Simulation summary

[Ga(C6H8N3O2)(H2O)3]²⁺(aq), octahedral, singlet, ligand bound by 1 amine N, 1 carboxyl O and 1 ring N, protonated at ring N; ligand, in any protonation state: L-histidinate | ωB97M-V/SMD//B3LYP-D4 with no outer waters | intrinsic atomic orbital (IAO) charge of the Ga atom 1.31 e | intrinsic atomic orbital charge on the L-histidinate ligand -0.03 e | mean net charge per inner-sphere water molecule in the intrinsic atomic orbital basis 0.24 e | intrinsic atomic orbital (IAO) charge of the most positive hydrogen 0.454 e